When one Xe atom on free-standing monolayer h-BN with a 16-atom hole (four rings, fused as in pyrene) whose 10 rim atoms each carry one H (relaxed defect asymmetric between its two sides, one designated the upper) is calculated with RPBE-D3(0) on r2SCAN+rVV10 geometries (remark: r2SCAN+rVV10 missed its lab check on the few such cases measured; partly strain, at r2SCAN+rVV10's lattice constant; only a gas that has settled in a well meets a barrier), the energy of the penetration transition state with respect to the free gas is -0.116 eV.
When a single Ar atom with free-standing divacancy-containing graphene is calculated with rev-vdW-DF2 on r2SCAN+rVV10 geometries (remark: r2SCAN+rVV10 missed its lab check on the few such cases measured; bonds of the sheet break open; the top is a crossing of two spin states, not a saddle; the spin crossing may be too high; partly strain, at r2SCAN+rVV10's lattice constant), the energy of the penetration transition state with respect to the free gas is 7.44 eV and the through-plane migration barrier (physisorbed state → TS) is 7.54 eV.